Simulation summary

HSE06 run on uranium dinitride (111) (Fm-3m, No. 225), slab thickness = 12.1 Å finished: E_vac − E_CBM = 4.4 eV
HSEsol run on Al2BP2As (I-4m2), (100) surface, 9.1 Å film finished: E_vac − E_CBM = 4.9 eV
r²SCAN run on CdCa2O3, thin film exposing the (001) face, roughly 10 Å in thickness, a {110} face of the cubic parent, outermost calcium substituted with strontium finished: E_vac − E_CBM = 1.1 eV
HSE06 run on ZnMoO4, Li substituting for Zn in a sheet, 1 in 6 (remark: doubtful) finished: E_vac − E_CBM = 8.7 eV
HSE06 run on ScKSe2 (11-20) (R3m, No. 160), slab thickness = 13.8 Å finished: E_vac − E_CBM = 2.4 eV
HSE06 run on BiCaO2I (110) (Cmcm, No. 63), slab thickness = 5.2 Å finished: E_vac − E_CBM = 1.7 eV
GAM run on GaInSe3 (P2_1/m, No. 11), nanosheet, 3-layer stack (remark: doubtful) finished: E_vac − E_CBM = 4.2 eV
BEEF-vdW run on Zn4MgS4Se (100) (Imm2, No. 44), slab thickness = 7.7 Å finished: E_vac − E_CBM = 3.9 eV
HSE06 run on Sn2GeSi2 (110) (C2/m, No. 12), 8.2 Å film with H-terminated surfaces finished: E_vac − E_CBM = 3.1 eV
HSE06 run on AlNaP2Se6, neutral vacancy on the aluminum sublattice in a sheet, cell size N_atoms = 40 finished: E_vac − E_CBM = 6.2 eV
r²SCAN run on In2AgSbTe2 (110) (Cmc2_1, No. 36), slab thickness = 13.7 Å finished: E_vac − E_CBM = 4.0 eV
PBEsol run on LiH2N, nickel-on-lithium substitution in a sheet, 12.5% Ni substitution (remark: doubtful) finished: E_vac − E_CBM = 2.1 eV
PBEsol run on In3Ga2P2Sb3 (R3m), (11-20) surface, 8.6 Å film finished: E_vac − E_CBM = 4.0 eV
rVV10 run on Mg2SeI2 (P-3m1), sheet, 2 layers finished: E_vac − E_CBM = 3.8 eV
HSE12 run on germanium phosphide (R3m, No. 160), nanosheet, layer number N = 1 finished: E_vac − E_CBM = 4.0 eV
r2SCAN+rVV10 run on Ga4InAs2Sb3 (100) (I-4m2, No. 119), slab thickness = 4.3 Å finished: E_vac − E_CBM = 4.1 eV
r2SCAN+D3(BJ) run on ZnBeS2 (110) (I-42d, No. 122), slab thickness = 7.2 Å finished: E_vac − E_CBM = 2.9 eV
PBEsol run on Ca2AsH (100) (P4/nmm, No. 129), slab thickness = 4.4 Å finished: E_vac − E_CBM = 1.7 eV
PBEsol run on In8Te2Se3S3, sheet (remark: doubtful) finished: E_vac − E_CBM = 4.2 eV
HSE06 run on potassium hydrosulfide (11-20) (R3m, No. 160), slab thickness = 7.4 Å finished: E_vac − E_CBM = 1.5 eV
HSEsol run on BaLi2SiTe4 (100) (I-42m, No. 121), slab thickness = 3.7 Å finished: E_vac − E_CBM = 3.4 eV
r²SCAN run on Pd2GeO6, fluorine-on-oxygen substitution (next to 2 Ge and 1 Pd) in a sheet, 1/30 substitution finished: E_vac − E_CBM = 6.4 eV
LDA run on B4NP2As (010) (Cm, No. 8), slab thickness = 7.6 Å finished: E_vac − E_CBM = 4.7 eV
r2SCAN+D3(BJ) run on Sb2SeTe2 (P-1), sheet, 2 layers finished: E_vac − E_CBM = 4.4 eV